DFT results

We ran DFT-r2SCAN on CaIrF₅ (C2/c, No. 15) and found that its electron mass (along c) is 0.61 m_e and its electron mass (along b) is 8.9 m_e.

When C₁₈H₁₀S₂ (P2₁/c, No. 14) is calculated with r2SCAN+rVV10, the electron mass (at 4° from a) is 1.9 m_e, the electron mass (along b) is 3.6 m_e and the electron mass (at 4° from the normal to the ab plane) is 16 m_e.

When KAgO (I4/mmm) is calculated with DFT-r2SCAN, the electron mass (in the ab plane) is 0.49 m_e and the electron mass (along c) is 5.2 m_e.

When Sr₂RhRuO₆ (R3̄, No. 148) is calculated with DFT-r2SCAN, the electron mass (in the ab plane) is 0.38 m_e and the electron mass (along c) is 0.42 m_e.

When GdDyS2Cl2 (Pmm2) is calculated with r2SCAN+rVV10, the electron mass (along b) is 4.8 m_e, the electron mass (along a) is 8.1 m_e and the electron mass (along c) is 19 m_e.

We ran r2SCAN+rVV10 on HfP2S7 (Fddd) and found that its electron mass (along c) is 0.90 m_e, its electron mass (along b) is 2.9 m_e and its electron mass (along a) is 3.8 m_e.

We ran r2SCAN+U on FeNbO₄ (Pnc2, No. 30) and found that its electron mass (along b) is 3.4 m_e and its electron mass (along a) is 11 m_e.

We ran r2SCAN+rVV10 on K2AgAsBr6 (R-3) and found that its electron mass (in the ab plane) is 0.44 m_e and its electron mass (along c) is 0.37 m_e.

We ran r2SCAN+rVV10 on Li3YTe3 (R-3) and found that its electron mass (in the ab plane) is 0.85 m_e and its electron mass (along c) is 2.5 m_e.

We ran DFT-r2SCAN on AgPbBiF₆ (P3̄1c, No. 163) and found that its electron mass (in the ab plane) is 1.1 m_e and its electron mass (along c) is 1.1 m_e.

We ran r2SCAN+rVV10 on InUBr₆ (C2/m, No. 12) and found that its electron mass (at 2° from c) is 1.8 m_e.

When Li₂Cu₂NpS₄ (C2/m, No. 12) is calculated with DFT-r2SCAN, the electron mass (at 19° from [101]) is 2.4 m_e, the electron mass (along b) is 2.7 m_e and the electron mass (at 18° from [10−1]) is 4.9 m_e.

We ran r2SCAN+rVV10 on C₁₁H₁₂BrClN₂O₂ (P1̄, No. 2) and found that its electron mass (at 17° from b) is 2.3 m_e and its electron mass (at 20° from the normal to the bc plane) is 7.2 m_e.

We ran r2SCAN+rVV10 on C₁₃H₁₂N₂O₅ (P1̄, No. 2) and found that its electron mass (at 3° from c) is 2.4 m_e and its electron mass (at 22° from [11−1]) is 29 m_e.

When Rb₄KNaBi₂ (P6̄m2, No. 187) is calculated with r2SCAN+rVV10, the electron mass (in the ab plane) is 0.11 m_e and the electron mass (along c) is 0.12 m_e.

We ran DFT-r2SCAN on RbBa₂AcF₈ (I4̄m2, No. 119) and found that its electron mass (in the ab plane) is 0.56 m_e and its electron mass (along c) is 0.53 m_e.